Simulation summary

Task: estimate the DFT (r2SCAN) result for La2Pd4Pt2B [I4/mmm] (remark: elastically unstable).
Answer: elastic tensor component C11 121 GPa, elastic tensor component C12 180 GPa, elastic tensor component C13 109 GPa, elastic tensor component C33 180 GPa, elastic tensor component C44 -1.2 GPa and elastic tensor component C66 23.1 GPa

Task: estimate the r2SCAN+rVV10 result for vacancy-ordered double perovskite rubidium hexabromotellurate.
Answer: elastic tensor component C11 25.0 GPa, elastic tensor component C12 12.8 GPa and elastic tensor component C44 11.0 GPa

Q: What does DFT (r2SCAN) give for niobium oxynitride [P1, #1]?
A: The elastic tensor component C24 is -1.5 GPa, the elastic tensor component C25 is -2.8 GPa, the elastic tensor component C26 is 25.8 GPa, the elastic tensor component C34 is -5.1 GPa, the elastic tensor component C35 is -2.2 GPa and the elastic tensor component C36 is 4.5 GPa.

Q: What does DFT (r2SCAN) give for Sc₂AsSe [R3m, #160]?
A: The elastic tensor component C11 is 153 GPa, the elastic tensor component C12 is 46.8 GPa, the elastic tensor component C13 is 50.4 GPa, the elastic tensor component C33 is 180 GPa, the elastic tensor component C44 is 54.3 GPa and the elastic tensor component C14 is -9.9 GPa.

Task: estimate the DFT (r2SCAN) result for Pd₃Y₂Ca [P4/mmm, #123].
Answer: elastic tensor component C11 126 GPa, elastic tensor component C12 52.8 GPa, elastic tensor component C13 49.5 GPa, elastic tensor component C33 119 GPa, elastic tensor component C44 26.1 GPa and elastic tensor component C66 29.9 GPa

Task: estimate the r2SCAN+rVV10 result for C₁₀H₈MnN₆O₄S₂ [P1̄, #2].
Answer: elastic tensor component C44 7.1 GPa, elastic tensor component C55 7.3 GPa, elastic tensor component C66 9.2 GPa, elastic tensor component C14 -2.0 GPa, elastic tensor component C15 0.1 GPa and elastic tensor component C16 -2.2 GPa

Q: What does DFT (r2SCAN) give for Zn₂Ba₃Si₂ [C2/m, #12]?
A: The elastic tensor component C11 is 35.9 GPa, the elastic tensor component C12 is 22.0 GPa, the elastic tensor component C13 is 23.9 GPa, the elastic tensor component C22 is 46.7 GPa, the elastic tensor component C23 is 18.3 GPa and the elastic tensor component C33 is 55.6 GPa.

Task: estimate the r2SCAN+rVV10 result for C7H7NO6Sr [P-1].
Answer: elastic tensor component C24 9.5 GPa, elastic tensor component C25 7.5 GPa, elastic tensor component C26 3.4 GPa, elastic tensor component C34 14.3 GPa, elastic tensor component C35 11.4 GPa and elastic tensor component C36 6.5 GPa

Q: What does DFT (r2SCAN) give for Pt₄Ni₇ [P1̄, #2]?
A: The elastic tensor component C44 is 94.9 GPa, the elastic tensor component C55 is 80.7 GPa, the elastic tensor component C66 is 101 GPa, the elastic tensor component C14 is 14.2 GPa, the elastic tensor component C15 is -22.7 GPa and the elastic tensor component C16 is 13.8 GPa.

Task: estimate the DFT (r2SCAN) result for AuAg₂Cu [I4/mmm, #139].
Answer: elastic tensor component C11 160 GPa, elastic tensor component C12 101 GPa, elastic tensor component C13 117 GPa, elastic tensor component C33 140 GPa, elastic tensor component C44 51.6 GPa and elastic tensor component C66 38.4 GPa

Task: estimate the r2SCAN+rVV10 result for C₄H₁₀N₄Na₂O₇ [P1̄, #2].
Answer: elastic tensor component C24 -1.8 GPa, elastic tensor component C25 -1.0 GPa, elastic tensor component C26 -3.5 GPa, elastic tensor component C34 4.8 GPa, elastic tensor component C35 -1.9 GPa and elastic tensor component C36 -0.4 GPa

Q: What does DFT (r2SCAN) give for In₂Au₄AgCa [R3̄m, #166]?
A: The elastic tensor component C11 is 136 GPa, the elastic tensor component C12 is 77.2 GPa, the elastic tensor component C13 is 58.4 GPa, the elastic tensor component C33 is 44.8 GPa, the elastic tensor component C44 is 14.0 GPa and the elastic tensor component C14 is -18.0 GPa.

Task: estimate the DFT (r2SCAN) result for PtPd₃S₄ [P4₂/m, #84].
Answer: elastic tensor component C11 199 GPa, elastic tensor component C12 99.5 GPa, elastic tensor component C13 98.0 GPa, elastic tensor component C33 207 GPa, elastic tensor component C44 31.1 GPa and elastic tensor component C66 45.0 GPa

Task: estimate the r2SCAN+rVV10 result for ordered SrSe₀.₈S₀.₂ [I4/mmm, #139].
Answer: elastic tensor component C11 87.9 GPa, elastic tensor component C12 40.5 GPa, elastic tensor component C13 15.4 GPa, elastic tensor component C33 114 GPa, elastic tensor component C44 23.7 GPa and elastic tensor component C66 48.9 GPa

Q: What does r2SCAN+rVV10 give for C₉H₆O₈Pb₂ [P1̄, #2]?
A: The elastic tensor component C24 is 6.3 GPa, the elastic tensor component C25 is -1.7 GPa, the elastic tensor component C26 is 16.8 GPa, the elastic tensor component C34 is 4.4 GPa, the elastic tensor component C35 is -14.2 GPa and the elastic tensor component C36 is 3.3 GPa.

Q: What does DFT (r2SCAN) give for ZnMg₂BaSi [I4mm, #107]?
A: The elastic tensor component C11 is 90.0 GPa, the elastic tensor component C12 is 20.5 GPa, the elastic tensor component C13 is 27.5 GPa, the elastic tensor component C33 is 74.1 GPa, the elastic tensor component C44 is 40.0 GPa and the elastic tensor component C66 is 33.4 GPa.

Task: estimate the r2SCAN+U result for WLaSrBaO₆ [P1̄, #2].
Answer: elastic tensor component C45 -1.5 GPa, elastic tensor component C46 -6.6 GPa and elastic tensor component C56 2.5 GPa

Q: What does DFT (r2SCAN) give for Pt₅Rh₂Ni₅ [C2/m, #12]?
A: The elastic tensor component C46 is -1.8 GPa.

Q: What does DFT (r2SCAN) give for Cr₂NdB₆ [Immm, #71]?
A: The elastic tensor component C11 is 416 GPa, the elastic tensor component C12 is 78.9 GPa, the elastic tensor component C13 is 74.4 GPa, the elastic tensor component C22 is 358 GPa, the elastic tensor component C23 is 134 GPa and the elastic tensor component C33 is 491 GPa.

Q: What does DFT (r2SCAN) give for Ga₂IrZr₂ [P4/mnc, #128]?
A: The elastic tensor component C11 is 278 GPa, the elastic tensor component C12 is 102 GPa, the elastic tensor component C13 is 84.1 GPa, the elastic tensor component C33 is 226 GPa, the elastic tensor component C44 is 113 GPa and the elastic tensor component C66 is 95.8 GPa.

Task: estimate the DFT (r2SCAN) result for Zn₂AgSr₂ [C2/m, #12].
Answer: elastic tensor component C44 15.4 GPa, elastic tensor component C55 14.6 GPa, elastic tensor component C66 15.1 GPa, elastic tensor component C15 -5.7 GPa, elastic tensor component C25 -3.0 GPa and elastic tensor component C35 -6.8 GPa

Task: estimate the DFT (r2SCAN) result for PtFe₃N [Pm3̄m, #221].
Answer: elastic tensor component C11 331 GPa, elastic tensor component C12 161 GPa and elastic tensor component C44 65.9 GPa

Task: estimate the DFT (r2SCAN) result for Na2Pd(NO3)4 [P21/c].
Answer: elastic tensor component C11 36.6 GPa, elastic tensor component C12 18.1 GPa, elastic tensor component C13 10.7 GPa, elastic tensor component C22 41.5 GPa, elastic tensor component C23 19.4 GPa and elastic tensor component C33 42.0 GPa

Task: estimate the DFT (r2SCAN) result for Zr₂LaF₁₁ [Ibam, #72].
Answer: elastic tensor component C11 187 GPa, elastic tensor component C12 67.0 GPa, elastic tensor component C13 50.3 GPa, elastic tensor component C22 154 GPa, elastic tensor component C23 66.7 GPa and elastic tensor component C33 93.5 GPa

Task: estimate the r2SCAN+U result for CoSc2IrO8 [Cmmm].
Answer: elastic tensor component C11 422 GPa, elastic tensor component C12 25.6 GPa, elastic tensor component C13 155 GPa, elastic tensor component C22 320 GPa, elastic tensor component C23 91.7 GPa and elastic tensor component C33 332 GPa

Q: What does DFT (r2SCAN) give for Ru₃FeTi₄ [Pmmm, #47]?
A: The elastic tensor component C11 is 411 GPa, the elastic tensor component C12 is 106 GPa, the elastic tensor component C13 is 104 GPa, the elastic tensor component C22 is 354 GPa, the elastic tensor component C23 is 175 GPa and the elastic tensor component C33 is 350 GPa.

Q: What does r2SCAN+U give for FeTi₃P₆O₂₄ [R3, #146]?
A: The elastic tensor component C15 is 0.4 GPa.

Q: What does DFT (r2SCAN) give for IrCaTeO₆ [P3̄1c, #163]?
A: The elastic tensor component C11 is 259 GPa, the elastic tensor component C12 is 126 GPa, the elastic tensor component C13 is 65.6 GPa, the elastic tensor component C33 is 111 GPa, the elastic tensor component C44 is 48.9 GPa and the elastic tensor component C15 is 9.7 GPa.

Task: estimate the DFT (r2SCAN) result for InPd₈Fe₂ [C2/m, #12].
Answer: elastic tensor component C44 73.3 GPa, elastic tensor component C55 37.3 GPa, elastic tensor component C66 77.4 GPa, elastic tensor component C15 -16.7 GPa, elastic tensor component C25 6.1 GPa and elastic tensor component C35 14.9 GPa

Task: estimate the r2SCAN+U result for CrBiAsO₆ [C2, #5].
Answer: elastic tensor component C46 -41.5 GPa

Q: What does DFT (r2SCAN) give for Mo₂YLaSi₂C [Cm, #8]?
A: The elastic tensor component C46 is 9.1 GPa.

Q: What does DFT (r2SCAN) give for Ti6NiAs2 [P-62m]?
A: The elastic tensor component C11 is 269 GPa, the elastic tensor component C12 is 97.3 GPa, the elastic tensor component C13 is 103 GPa, the elastic tensor component C33 is 207 GPa and the elastic tensor component C44 is 101 GPa.